Simulation summary

Within PBE, ordered AlAs$_{0.25}$P$_{0.75}$ (P$\bar{4}$3m) is found to have an elastic stiffness constant C$_{44}$ of 58.26 GPa, a ν$_{H}$ of 0.259, a Vickers hardness (empirical model) of 6.826 GPa, a longitudinal acoustic velocity (polycrystalline average) of 7.223 km/s, an aggregate shear-wave velocity V$_{S}$ of 4.120 km/s and a Θ$_{D}$ (elastic) of 490.3 K.
Li$_{4}$NbO$_{4}$ (I4/m) (ε_[100] = +3%, uniaxial) was studied in PBEsol, where its mean atomic volume equals 10.7 Å³ per atom.